Simulation summary

bare Pt(111) surface, one impact of a neutral 4 eV Xe atom, incident at 45° from the normal, on a line that passes 1.40 Å from Pt at the top and 1.12 Å from Pt at the top, slab at 0 K, at the moment of the greatest force on the projectile / r²SCAN+rVV10 on r²SCAN geometries (remark: not checked against measurements; one trajectory, not a mean) / potential energy (relative to the slab at rest and the projectile far away) 1.32 eV
shorted thin-film capacitor of wurtzite-structured Al₀.₆₇Sc₀.₃₃N(0001) with N-terminated TaN(111) as top and bottom electrodes, 8 cation planes thick, ordered alloy with zigzag chains of the rarer cation, rock-salt TaN strained to fit the film, abrupt single-domain model / PBEsol on r²SCAN+rVV10 geometries (remark: not checked against measurements; the electrode is strained by up to 5.4%; an electrode reconstructed) / out-of-plane electric field in the film (negative if it opposes the polarization) -0.4 MV/cm
intermediate of the gas-phase ligand exchange Cu(iPr-amd) + AlH3 → CuH + AlH2(iPr-amd), singlet, with both the old and the new bonds; iPr-amd: N,N'-diisopropylacetamidinate / r²SCAN-D4//ωB97X-D3(BJ) (remark: not checked against measurements) / enthalpy at 298 K relative to the separated reactants -299.1 kJ/mol
bare Mo(110) surface, Mo(CO)6 adsorbed on a full inhibitor layer of trimethoxy(propyl)silane (bound by Si(nPr)(OMe)3 → SiC5H13O2* + CH2O* + ½ H2; 2.0 per nm²), less one molecule per cell,, 1.54 nm² cell / transition-state theory on rev-vdW-DF2//r²SCAN+rVV10 (remark: not checked against measurements; the adsorbed molecule has taken so much charge that it has all but reacted; the inhibitors move aside, over an unknown barrier; with estimated vibrations) / Arrhenius activation energy of molecular desorption (250 °C) 5.07 eV / log10 of the rate constant of molecular desorption in s⁻¹ (150 °C) -39.8 / log10 of the rate constant of molecular desorption in s⁻¹ (250 °C) -28.3 / log10 of the rate constant of molecular desorption in s⁻¹ (350 °C) -20.5
gaseous Ru(allyl)Br, name: (allyl)bromoruthenium / ωB97M-V//ωB97X-D3(BJ) / Ru 4d share of the orbital emptied by vertical ionization 73 % / Br 4p share of the orbital emptied by vertical ionization 19 % / root-mean-square radius of the orbital emptied by vertical ionization 1.6 Å
substrate-free SnO₂ film (tetragonal rutile, P42/mnm) with (101) orientation and 5 layers of cations, bare / PBEsol on r²SCAN+rVV10 geometries (remark: not checked against measurements) / surface energy (mean of both faces) 1.6 J/m2 / energy relative to the bulk rutile (P42/mnm) phase 529.0 meV per cation / magnitude of the difference between its faces' vacuum levels 0.00 eV
amorphous Al₂O₃ bearing 7.2 OH groups per square nanometer, C atom (bonded to 3 H and O) of intact adsorbed MeOH, coverage 0.90 per nm² / r²SCAN+rVV10 (remark: one small patch, and a learned potential made the glass; the surface is metastable, as it has a lower form) / shortest bond length C-H 1.08 Å / longest bond length C-H 1.09 Å / bond length C-O 1.45 Å / height above the adsorbate-free surface's top heavy atom 1.0 Å
thermal ALD of PtSi on Si-terminated PtSi(011) (b < a < c setting) using Pt(acac)2 followed by SiH₃Cl, doses: 10 Pa for 2 s then 100 Pa for 10 s, with 5 s purges, acac: acetylacetonate / a mean-field microkinetic model on optB88-vdW//rev-vdW-DF2 (worse than guessing on published processes) (remark: this model missed its lab check; the model has no sink for the precursor's carbon, so any that stays limits growth; saturation is unsure, as dense layers rebuild the surface; no growth of PtSi, with solid SiO2 favoured; that may be false, as this functional puts deposition too far uphill; not yet steady) / net Pt growth per cycle (200 °C) 0.00 atoms/nm² / net Si growth per cycle (200 °C) 0.00 atoms/nm² / net Pt growth per cycle (300 °C) 0.00 atoms/nm² / net Si growth per cycle (300 °C) 0.00 atoms/nm²
amorphous SiO₂ surface bearing 4.1 OH groups per nm², reaction Ru(tmm)(CO)3 → Ru(tmm)(CO)2* + CO (Ru(tmm)(CO)3 = tricarbonyl(trimethylenemethane)ruthenium) at a full inhibitor layer of butyltrihydroxysilane (bound by Si(nBu)(OH)3 + H* → SiC4H11O2* + H2O; 2.8 per nm²), 1.45 nm² cell / rev-vdW-DF2//r²SCAN+rVV10 (remark: not checked against measurements; from a constrained structure, not a true saddle; one patch of a glass that a learned potential made; the slab has a lower form) / transition-state energy (relative to the separated reactants) 3.00 eV / activation barrier (from the adsorbed state) 3.58 eV / shift of the transition-state energy by the inhibitor (inhibited less uninhibited surface, each at its best site) 1.91 eV
β-Ga2O3 (C2/m), Al on Ga's site next to interstitial O, charge +1, spin 1/2, on the Ga site with 6 O at a mean 2.00 Å, about C1 symmetry, nucleus: Ga with 6 O at 1.91 to 2.09 Å, 2.91 Å from the atom with the most spin / DD-PBE0 on HSE06 geometries (remark: the isotropic part lacks core polarization) / isotropic ⁶⁹Ga hyperfine coupling a -19.5 MHz / axial ⁶⁹Ga hyperfine coupling b (A∥ = a + 2b) -0.12 MHz
a-In–Ga–Zn–O with cation ratio In:Ga:Zn = 1:3:2, O atom (neighbours Ga at 1.83 Å (which has 4 O), Ga at 1.84 Å (4 O)), defect-free, quenched sample 3, 1 eV broadening, energy scale calibrated to ZnO's measured peak / r²SCAN with a full core hole (remark: such values missed their lab check; a learned potential made the glass) / onset of the O K-edge absorption (where the cross-section reaches 0.25 Mb) 531.82 eV / centroid of the O K-edge absorption (over 528 to 548 eV) 538.25 eV / peak energy of the O K-edge absorption (1st of 3 peaks) 533.6 eV / peak energy of the O K-edge absorption (2nd of 3 peaks) 536.1 eV / peak energy of the O K-edge absorption (3rd of 3 peaks) 539.4 eV
monoclinic ZrO₂ (P2₁/c, no. 14), hydrogen interstitial, charge +1, no free-carrier scattering, 1e20 defects/cm³, averaged over directions / HSE06 (partly with r²SCAN force constants) + T-matrix and Boltzmann transport (remark: the same calculation in r2SCAN missed its lab check on dopants that give free carriers; the defect's scattering is probably a little low; the host's anharmonic force constants fit less well than usual) / lattice thermal conductivity at 200 K 17.4 W/(m K) / lattice thermal conductivity at 400 K 8.01 W/(m K) / lattice thermal conductivity at 600 K 5.52 W/(m K)
Sc3Ni4Ge4 (Immm), r2SCAN structure, axes a < b < c / LAK / ballistic conductance per area (across the (001) plane) 0.282 ×10¹⁵ S/m² / ballistic conductance per area (across the (100) plane) 0.377 ×10¹⁵ S/m² / ballistic conductance per area (across the (010) plane) 0.240 ×10¹⁵ S/m² / ballistic conductance per area (across the (110) plane) 0.349 ×10¹⁵ S/m² / ballistic conductance per area (across the (101) plane) 0.370 ×10¹⁵ S/m² / ballistic conductance per area (across the (011) plane) 0.255 ×10¹⁵ S/m²
freestanding (101)-oriented HfO₂ thin film 8 cation layers thick, cut from the ferroelectric orthorhombic Pca2_1 phase, polar axis c, with 3 H2O taken up on each face and 1 × (H⁺ taken off on the positive face and H⁺ added on the negative face) per 36 Å² cell / one-shot HSE06 on r²SCAN+rVV10 orbitals and geometries (remark: not checked against measurements; some molecules are loosely bound and turn easily; sensitive to the arrangement of H; the k-mesh can miss a band edge) / electron affinity (from the bulk band edge, polarization's positive face) 1.46 eV / electron affinity (from the bulk band edge, polarization's negative face) 0.46 eV
gas-phase reaction MoCl5(NH2) → MoCl5 + NH2 / a collision-limit estimate on PBE0-D3(BJ) (remark: not checked against measurements) / log10 of an upper bound on the high-pressure rate constant in s⁻¹ (200 °C) 2.8 / log10 of an upper bound on the high-pressure rate constant in s⁻¹ (300 °C) 5.5 / log10 of an upper bound on the high-pressure rate constant in s⁻¹ (400 °C) 7.4
a free-standing (001) film of 10 cation layers cut from rutile (P42/mnm) TiO2, 2×2 cell, with 8 H2O taken up on each face per 84 Å² cell / LDA on r²SCAN+rVV10 geometries (remark: not checked against measurements; these methods wrongly put other TiO2 phases below rutile) / energy relative to the bulk rutile (P42/mnm) phase and free H2O at 0 K -201.6 meV per cation
AlN(0001), with NH2 on three in four of the top Al atoms and NH3 on the rest, reaction N-H* + Ru(EtCp)(dmpd) → N-Ru(EtCp)* + Hdmpd (Ru(EtCp)(dmpd) = (2,4-dimethylpentadienyl)(ethylcyclopentadienyl)ruthenium), 1.00 nm² cell / r²SCAN+rVV10 (remark: not checked against measurements; the polar slab has an unscreened field) / reaction energy (from the separated reactants to the separated products) 0.39 eV
(2×2)-O_hcp/Ru(0001) at θ_O = 0.25, Si atom (in C3H9Si; bonded to 3 C, and to O of the surface) of reacted SiMe3Cl (split into C3H9Si (on O) and Cl (on Ru)), coverage 0.99 per nm² / RPBE ΔSCF on r²SCAN+rVV10 geometries (remark: its lab check passed, but had no case like this; other products may be lower) / core-level Si 2p3/2 binding energy (from the Fermi level, calibrated to one measured line) 100.45 eV
pristine Rh(111), Si atom (in C2H6ClSi; bonded to 2 C and Cl, and to Rh of the surface) of reacted SiMe2Cl2 (split into C2H6ClSi (on Rh) and Cl (on Rh)), coverage 1.01 per nm² / r²SCAN on r²SCAN+rVV10 geometries (remark: other products may be lower) / Bader charge of Si (ground state) 2.34 e / Bader charge of Si (with the core hole, counting its charge) 1.27 e / adsorbate's gain of Bader electrons with the core hole (which overstates the charge transfer) 1.17
perovskite BaTiO₃ with 2 Al substituting for Ti and 1 O vacancy per 8 formula units, lowest arrangement found, stress-free, space group P4mm, pseudocubic axes a ≤ b ≤ c / DFT-PBEsol (remark: not checked against measurements; the cell is polar, so this may be a frozen ferroelectric's response; includes local shifts around the defects) / ionic polarization from formal charges 15.7 μC/cm²
Zn and Ti co-doped wurtzite AlN (16.7% and 16.7% of cation sites, respectively), (0001) film at -1% biaxial strain, one quasi-random Al32Zn8Ti8N48 cell / HSE06 on r²SCAN+rVV10 geometries (remark: this method missed its lab check) / calculated band gap (counting any defect levels) 2.4 eV
NiSi₂ (Fm3̄m, no. 225), self-supporting film (orientation (111), thickness 0.62 nm), 6 atomic layers, both faces Si-terminated and cut 0.78 Å above the next Ni layer, with 8 N atoms/nm² adsorbed in an ordered layer on the top face, 300 K, current along [10-1] / PBEsol on rescaled r²SCAN geometries (remark: not checked against measurements) / ballistic conductance per width (Fermi level shifted by -0.2 eV) 4.17 G₀/nm / ballistic conductance per width (Fermi level shifted by -0.1 eV) 3.72 G₀/nm / ballistic conductance per width (Fermi level shifted by +0.1 eV) 3.29 G₀/nm / ballistic conductance per width (Fermi level shifted by +0.2 eV) 3.18 G₀/nm
4H-SiC(0001) surface with one OH bonded to each topmost Si atom, surface O atom (bonded to H and Si, and to Al of the adsorbate; donating an H bond to O; 0.1 Å above the adsorbate-free surface's top heavy atom) beside intact adsorbed AlEt3, coverage 1.02 per nm² / r²SCAN+rVV10 (remark: an idealized termination) / bond length O-H 1.00 Å / bond length O-Si 1.71 Å / bond length O-Al (to the adsorbate) 2.06 Å / hydrogen-bond length from H to its acceptor (donated to O) 1.75 Å
substrate-free Hf₀.₅Zr₀.₅O₂ film 5 cation layers thick, cut parallel to the (001) plane of the tetragonal P42/nmc crystal, indexed on a 3.6 × 3.6 × 5.2 Å cell, Hf and Zr in alternate planes, bare / r²SCAN+rVV10 (remark: not checked against measurements; the k-mesh can miss a band edge) / ionisation energy (mean of both faces) 7.62 eV / electron affinity (mean of both faces) 3.54 eV / calculated band gap (counting any surface states) 4.1 eV